Calculated properties

Calculations on Tl2PaPuSe4 [P2/m] with r2SCAN+rVV10 yield a mean Bader basin volume (Tl) of 31.0 Å³, a mean Bader basin volume (Pa) of 22.1 Å³, a mean Bader basin volume (Pu) of 22.3 Å³ and a mean Bader basin volume (Se) of 32.5 Å³.

With r2SCAN+rVV10, we obtain for SrSnBr<sub>4</sub> [C2/m, #12] a mean Bader basin volume (Sr) of 19.6 Å³, a mean Bader basin volume (Sn) of 24.0 Å³ and a mean Bader basin volume (Br) of 41.3 Å³.